r²SCAN, of the electrons alone, at long wavelengths run on monoclinic Zn5CdSr3O9 in Cc finished: optical refractive index = 1.974, optical birefringence = 0.023